Computed values

Compound	Case	Method	Remark	Quadrupole coupling C_Q of ¹⁷O [MHz]	Field-gradient asymmetry η
a-InGaZnO4 obtained at a quenching rate of 270 K ps⁻¹	O atom (bonded to 1 In, 1 Ga and 1 Zn at 1.80 to 2.05 Å), defect-free, quenched sample 8	r²SCAN	such values missed their lab check; a learned potential made the glass	4.33	0.84